Simulation summary

clean (0001) facet of Ru, (cyclopentadienyl)tris(dimethylamido)hafnium adsorbed on a full inhibitor layer of N,N-dimethylaniline (bound by PhNMe2 → C8H10N* + ½ H2; 1.9 per nm²), 1.57 nm² supercell, gas pressure 10 Pa
functional: transition-state theory on optB88-vdW//r2SCAN+rVV10
remark: not checked against measurements; with estimated vibrations
log10 θeq of the intact molecule at 250 °C, neglecting reactions: -7.0

hexagonal Os (P6₃/mmc, hexagonal), Nb substituting for Os at the I2 intrinsic stacking fault on (0001)
functional: r2SCAN
remark: not checked against measurements
ΔE_seg (site adjacent to the fault plane, nearest position, negative = segregation favored): -0.288 eV

dissociation of adsorbed SiN into adsorbed N and Si on Al-terminated θ-CuAl₂(001)
functional: harmonic transition-state theory on optB88-vdW//rev-vdW-DF2
remark: the same calculation in rev-vdW-DF2 missed its lab check on barriers; the saddle has no imaginary mode on a rigid slab
log10 k_fwd (s⁻¹) at 200 °C: 8.4
log10 k_fwd (s⁻¹) at 300 °C: 9.2
log10 k_fwd (s⁻¹) at 400 °C: 9.8
log10 of the reverse reaction rate per site in s⁻¹ at unit coverages and 300 °C: 1.5

aqueous conversion of [WO(O2)2(OH)(H2O)]⁻ (distorted pentagonal bipyramidal, singlet, ligand bound by 4 O) to [WO(O2)2(OH)]⁻ (pentagonal pyramidal, singlet, ligand bound by 4 O), balanced by liquid water; ligand, in any protonation state: peroxide
functional: LC-ωPBE-D3(BJ)/SMD//B3LYP-D4 with no outer waters
remark: not checked against measurements
Gibbs energy change under standard-state conditions at 25 °C: -4.1 kJ/mol

reactant-complex minimum on the gas-phase potential energy surface for MoOCl₄ + cyclo[OSiH₂OSiH₂OSiH₂OSiH₂] → MoO(OSiH₂OSiH₂OSiH₂OSiH₂Cl)Cl₃, singlet; second reactant: a molecular model of a siloxane ring of four Si; surface modeled: silica
functional: ωB97X-D3(BJ)
separation of the silicon and chlorine atoms between which the reaction forms a bond: 3.28 angstrom
Mayer bond index of the Si-Cl bond that the reaction creates: 0.04

amorphous InGaZnO4 of low density (5.24 g/cm³), O atom (bonded to 2 In and 2 Zn at 2.01 to 2.19 Å), defect-free, quenched sample 6
functional: HSE06 on r2SCAN geometries
remark: such values missed their lab check; a learned potential made the glass; the sign means little, as η is near 1
NQCC C_Q for ¹⁷O: -1.91 MHz

dissociation step MoO₂(NH₂)Cl₂(ad) → MoO₂Cl₂(ad) + NH₂(ad) on β-Mo₂N(001) with mixed Mo/N termination
functional: r2SCAN+rVV10//rev-vdW-DF2
remark: the same calculation in rev-vdW-DF2 missed its lab check
Ea from the adsorbed reactant: 0.54 eV

isolated In atom dissolved in a-SiOC (9% C, no H), in charge state +3, EF = (E_VBM + E_CBM)/2, averaged over the most favourable site per cell
functional: HSE06 on r2SCAN geometries
remark: not checked against measurements; the glass is a bond-switching model
solution energy with a gas-phase In atom as reference: 3.65 eV

reaction PtOCl₂(g) + e⁻ → PtCl₂⁻(g) + O(g)
functional: CCSD(T)//ωB97X-D3(BJ)
remark: not checked against measurements; a ground state's spin is unsure
thermochemical threshold Eth(0 K): -1.10 eV

gas-phase dissociative electron attachment e⁻ + Si(SiMe3)Cl3 → SiCl3 + SiMe3⁻
functional: r2SCAN-D4//ωB97X-D3(BJ)
remark: not checked against measurements
thermochemical threshold Eth(0 K): 2.61 eV

the gas-phase dissociative ionization e⁻ + CFClI2 → CClI2 + F⁺ + 2 e⁻
functional: r2SCAN-D4//ωB97X-D3(BJ)
thermochemical threshold Eth(0 K): 21.72 eV

amorphous multicomponent oxide with In, Ga and Zn cations in a mole ratio of 10:1:1, O atom (bonded to 4 In at 2.15 to 2.42 Å), defect-free quenched configuration #1
functional: r2SCAN with semicore states
remark: such values missed their lab check; a learned potential made the glass
NQCC C_Q for ¹⁷O: -3.40 MHz

fluorinated monoclinic HfO₂(001) surface with 7.6 bridging F atoms per nm², surface Hf atom (bonded to 4 O and 2 F, and to O of the adsorbate; 1.0 Å below the adsorbate-free surface's top heavy atom) beside intact adsorbed MeOH, areal coverage of 0.95 per square nanometer
functional: r2SCAN on r2SCAN+rVV10 geometries
remark: one of several forms of this termination; the surface is metastable, as it has a lower form
ground-state Bader charge of Hf: 2.67 e
net Bader charge of the core-ionized hafnium atom, core-hole charge included: 2.85 e

near-interfacial V_O in an amorphous Al₂O₃/In₃GaZn₂O₈ bilayer, both layers amorphous, 1.7 Å into the amorphous In3GaZn2O8 from interface 2, total charge +2, reaction: H in the O vacancy + H on a nearby anion → the vacancy + H2
functional: HSE06
remark: one path at one site in one model; may include a change elsewhere in the stack; not checked against measurements
ETS − EIS: 1.41 eV

amorphous Ga-Zn-O with Ga:Zn = 1:5, Zn atom (bonded to 4 O; 2.41 Å from the defect) at interstitial H (charge -1; as a hydroxyl; nearest metals Zn at 2.4 Å, Zn at 2.4 Å, Zn at 2.6 Å, Zn at 2.6 Å and Zn at 3.3 Å)
functional: HSE06 on r2SCAN geometries
remark: such values missed their lab check; a learned potential made the glass; it may ionize in a larger cell; metals trap two of the electrons, and in HSE06 such forms are almost never as stable as charge +1; includes a lasting rearrangement of the glass
QCC C_Q for Zn-67: -22.6 MHz

decomposition of chemisorbed or physisorbed NiI₂ to surface-bound NiI and I on Ni/Si-terminated NiSi(111)
functional: harmonic transition-state theory on optB88-vdW//rev-vdW-DF2
remark: the same calculation in rev-vdW-DF2 missed its lab check on barriers
log10 k_fwd (s⁻¹) at 200 °C: 11.7
log10 k_fwd (s⁻¹) at 300 °C: 11.8
log10 k_fwd (s⁻¹) at 400 °C: 11.9
log10 of the reverse reaction rate per site in s⁻¹ at unit coverages and 300 °C: 7.1